Calculated properties

Au substituting for Pd (next to 3 Pb and 6 Yb) in YbPdPb (P-62m) (5.56% Au) was studied in r²SCAN, where its a-axis lattice constant equals 7.880 Å, its c-axis length equals 3.813 Å, its ⟨d⟩ from the doped site to its 9 NNs equals 3.061 Å and its ΔV$_{atom}$/V$_{atom}$ equals 0.449 %.

The neutral carbon vacancy (next to 6 Ti) in HfTi$_4$C$_2$N$_3$ (R3m) (40-site supercell) was studied in HSE, where its N(E) within ~0.4 eV of E$_F$ equals 0.266 states/eV per atom.

the CeAgCd$_2$ (110) surface (Fm$\bar{3}$m) (5.0 Å thick film) was studied in r²SCAN+SOC, where its N(E) within ~0.2 eV of E$_F$ equals 0.563 states/eV per atom, its highest spin moment of any atom equals 1.017 μB and its highest atom-resolved orbital moment m$_L$ in absolute value equals 0.230 μB.

HfTa$_2$MoC$_4$ (I$\bar{4}$m2) was studied in r²SCAN, where its N(E) within ~0.4 eV of E$_F$ equals 0.370 states/eV per atom.

Within LDA, platinum-site iron in 1T-platinum diselenide (P$\bar{3}$m1) (sublattice concentration 1/9) is found to have a N(E) within ~0.4 eV of E$_F$ of 0.338 states/eV per atom, an electron spin polarization in an energy window around E$_F$ of -27.40 %, a net μ$_{spin}$ per cell of 0.920 μB and a highest spin moment of any atom of 0.942 μB.

A (010) film of V3W3Cr2 (about 8 Å thick ({110} on the underlying tetragonal axes), with Mo for the outermost V) was studied in r²SCAN, where its N(E) within ~0.2 eV of E$_F$ equals 0.753 states/eV per atom.

Ti$_5$V$_3$N$_2$ (I4/mmm) was studied in GGA-PBEsol, where its mean atomic volume equals 13.2 Å³ per atom.

the K$_2$NaNbSe$_4$ (100) surface (I$\bar{4}$2m) (8.0 Å thick film) was studied in HSE, where its average distance from each atom to its closest neighbor equals 2.709 Å.

Sc substituting for Hf in HfTiNiSi2 (I-4m2) (1 in 5) was studied in r²SCAN+rVV10, where its substitution energy equals -0.55 eV.

Within r²SCAN, MnRhCoZn (F$\bar{4}$3m) is found to have a calculated band-gap energy of 0.00 eV.

Zirconium-site gallium in zirconium trisulfide (ZrS$_3$) (P2$_1$/m) (sublattice concentration 1/8) was studied in r²SCAN, where its net μ$_{spin}$ per cell equals 1 μB and its highest spin moment of any atom equals 0.141 μB.

Within HISS, the ScRuPtSn (100) surface (I$\bar{4}$m2) (10.7 Å thick film) (remark: doubtful: it includes the strain energy of another functional's geometry) is found to have a surface energy of 1.90 J m⁻².

CaAuAgIn (F$\bar{4}$3m) was studied in r²SCAN+rVV10 (remark: doubtful: it includes the strain energy of another functional's geometry), where its enthalpy of formation equals -0.49 eV per atom.

ordered In$_{0.4}$Ga$_{0.6}$Sb (F222) was studied in LDA, where its N(E) within ~0.4 eV of E$_F$ equals 0.419 states/eV per atom.

the PdCo$_2$NiGe$_2$ (11$\bar{2}$0) surface (P3m1) (4.0 Å thick film) was studied in GGA-PBEsol, where its N(E) within ~0.2 eV of E$_F$ equals 0.984 states/eV per atom, its electron spin polarization in an energy window around E$_F$ equals -46.65 % and its highest spin moment of any atom equals 1.597 μB.

Within r²SCAN, the neutral nickel vacancy (next to 2 Co, 8 Cu and 2 Ni) in CoNi$_3$Cu$_4$ (P$\bar{4}$m2) (32-site supercell) is found to have a N(E) within ~0.4 eV of E$_F$ of 0.784 states/eV per atom, an electron spin polarization in an energy window around E$_F$ of -56.32 %, a net μ$_{spin}$ per cell of 12.8 μB and a highest spin moment of any atom of 1.962 μB.

A neutral Sb-on-P antisite (site 2 of 3) in Ga7P3As2Sb2 (Cm) (42-atom cell, from the pure elements) was studied in SOGGA (remark: doubtful: it includes the strain energy of another functional's geometry), where its defect formation energy equals 0.40 eV.

Within HSE, zinc-site copper (site 3 of 5) in Ca$_2$Zn$_7$In (C222) (sublattice concentration 1/21) (remark: doubtful: it includes the strain energy of another functional's geometry) is found to have a substitution energy of 0.25 eV.

Within LDA, MnS6F2 (C2/m) (remark: not the ground state) is found to have a magnetic moment of 0.56 μ_B/atom.

Ge substituting for Si in WRu3Si2 (P4/mmm) (5.56% Ge) was studied in BLYP (remark: doubtful), where its N(E) within ~0.4 eV of E$_F$ equals 0.427 states/eV per atom.

Pb$_3$Sn$_2$Se$_2$Te$_3$ (R3m) was studied in vdW-DF-cx, where its calculated band-gap energy equals 0.26 eV.

Within HISS, a thin film exposing the (010) face of Au$_5$Cu (~8 Å slab cut parallel to {11-20} of the hexagonal parent structure, with Ag occupying the outermost Au sites) (remark: doubtful) is found to have a N(E) within ~0.2 eV of E$_F$ of 0.303 states/eV per atom.

Within r²SCAN, the neutral oxygen vacancy in Zr$_4$CO (Pnc2) (pure-element reservoirs, 24-atom supercell) is found to have a defect formation energy of 6.11 eV.

the CaPtPdIn (110) surface (F$\bar{4}$3m) (9.4 Å thick film) was studied in GGA-PBEsol, where its surface energy equals 0.69 J m⁻².